According to PET-OMat-S (machine-learned potential), Al3 Ir1 Rh2 in C2/m, no. 12 ((001) plane strained biaxially by -2.4%) has a strain energy per atom of 19.92 meV atom⁻¹ and an avg. in-plane stress (+ = tension) of -10.38 GPa.
According to GFN1-xTB (tight binding), Ge1 Si2 Sn1 in R3m, no. 160 (-0.5% uniaxial deformation along [11-20]) has a strain energy per atom of 0.192 meV atom⁻¹ and a uniaxial stress σ (positive in tension) of -0.449 GPa.
At the r2SCAN+rVV10 level, CuAu-ordered Ga2PAs ((001) in-plane biaxial strain of +1%, no out-of-plane cell relaxation) shows a strain energy per atom of 3.246 meV atom⁻¹ and an avg. in-plane stress (+ = tension) of 2.067 GPa.
According to DFT (PBE), Cu1 Sn4 in Ccce, no. 68 ((001) plane strained biaxially by -1%) has a strain energy per atom of 2.214 meV atom⁻¹ and an avg. in-plane stress (+ = tension) of -1.041 GPa.
At the DFT (PBE) level, TiSiC2 in P3m1 (-1% uniaxial strain along [0001]) shows a strain energy per atom of 0.529 meV atom⁻¹ and a uniaxial stress σ (positive in tension) of -1.454 GPa.
According to MS2, rock-salt GeSe ((001) plane strained biaxially by +1.5%) has a strain energy per atom of 4.833 meV atom⁻¹ and an avg. in-plane stress (+ = tension) of 2.580 GPa.
At the PET-OMAD-S (machine-learned potential) level, N1 Zr2 in P42/mnm, no. 136 (+1.2% uniaxial deformation along [001]) shows a strain energy per atom of 1.980 meV atom⁻¹ and a uniaxial stress σ (positive in tension) of 3.300 GPa.
At the SevenNet-l3i5 (machine-learned potential) level, Al2 Ga2 Ge1 O8 in Cm, no. 8 (-2% uniaxial deformation along [001]) shows a strain energy per atom of 3.065 meV atom⁻¹ and a uniaxial stress σ (positive in tension) of -4.575 GPa.
At the MACE-MPA-0 (machine-learned potential) level, Ti3MoN2 in Imm2 (-3% biaxial strain in the (100) plane, other dimensions held) shows a strain energy per atom of 30.13 meV atom⁻¹ and an avg. in-plane stress (+ = tension) of -14.18 GPa.
According to PET-OMAD-S (machine-learned potential), Ag3 Cu3 Sn2 in Pmm2, no. 25 ((001) plane strained biaxially by -2%) has a strain energy per atom of 5.575 meV atom⁻¹ and an avg. in-plane stress (+ = tension) of -3.060 GPa.
At the EAM (force field) level, Ni in Fm-3m (+1.6% uniaxial strain along [001], other dimensions held) shows a strain energy per atom of 2.095 meV atom⁻¹ and a uniaxial stress σ (positive in tension) of 3.829 GPa.
According to DFT (PBEsol), Cd3Ga2O6 in R3m (+3% uniaxial strain along [11-20], other dimensions held) has a strain energy per atom of 4.529 meV atom⁻¹ and a uniaxial stress σ (positive in tension) of 3.844 GPa.